Formula  System  Functional  Remark  Ga 1s BE shift (initial state only) vs. mean Ga BE of the defect-free film [eV]  Ga 1s binding energy shift without final-state effects, relative to the same atom in the absence of the defect [eV]
amorphous Ga₂O₃  Ga atom (bonded to 5 O; 3.83 Å from the defect) at an O vacancy holding one H (charge -1; as H on metal; the missing O was bonded to 3 Ga; nearest metals Ga at 1.6 Å, Ga at 1.6 Å, Ga at 2.1 Å, Ga at 3.3 Å and Ga at 3.4 Å)  r2SCAN meta-GGA  not checked against measurements; a learned potential made the glass; metals trap two of the electrons, and in HSE06 such forms are almost never as stable as charge +1; without the cell's charged background, about 0.2 eV higher per unit of positive charge; with the core hole its sign may differ  -0.10  0.05
amorphous In-Ga mixed oxide with a molar In-to-Ga ratio of 1:5  Ga atom (bonded to 4 O; 3.86 Å from the defect) at an O vacancy holding one H (charge -1; as H on metal; the missing O was bonded to 1 In and 3 Ga; nearest metals Ga at 1.5 Å, Ga at 2.1 Å, Ga at 2.1 Å, In at 2.3 Å and In at 3.5 Å)  r2SCAN meta-GGA  not checked against measurements; a learned potential made the glass; metals trap two of the electrons, and in HSE06 such forms are almost never as stable as charge +1; without the cell's charged background, about 0.2 eV higher per unit of positive charge; with the core hole its sign may differ  -0.23  -0.07
a-InGaZnO₄ cooled at a rate of 270 × 10¹² K/s  Ga atom (bonded to 5 O; to 4 O without the defect; 2.47 Å from the defect) at interstitial H (charge +1; as a hydroxyl; nearest metals Ga at 2.3 Å, Ga at 2.5 Å, In at 3.2 Å, Ga at 3.4 Å and In at 3.5 Å)  r2SCAN meta-GGA  not checked against measurements; a learned potential made the glass; includes a lasting rearrangement of the glass; without the cell's charged background, about 0.2 eV higher per unit of positive charge; with the core hole its sign may differ  0.07  0.23
amorphous InGaZnO_x (In/Ga/Zn molar ratio 10/1/1)  Ga atom (bonded to 4 O and 1 H; to 5 O without the defect; 1.75 Å from the defect) at an O vacancy holding two H (charge 0; as two H on metals; the missing O was bonded to 2 In, 1 Ga and 1 Zn; nearest metals Ga at 2.2 Å, Zn at 2.2 Å, In at 2.2 Å, In at 2.3 Å and In at 3.6 Å)  r2SCAN meta-GGA  not checked against measurements; a learned potential made the glass; with the core hole its sign may differ  -0.07  0.04